HfPtS2Se2 (No. 6), [010]–[100] shear strain: +2.25%; HSE06@PBE; calculated minimum direct energy gap: 1.351 eV